With DFT (PBEsol), we obtain for a GaRhLi2(110) slab (space group F-43m, no. 216) (8.4 Å film) an avg. NN distance rNN of 2.506 Å, a slab thickness d between the centres of the outermost atoms of 7.431 Å and a shortest interatomic contact of 2.437 Å.
Calculations on ReMoS2Te2 (space group Imm2, no. 44) with r2SCAN meta-GGA (remark: doubtful: it includes the strain energy of another functional's geometry) yield a heat of formation of -0.55 eV atom⁻¹.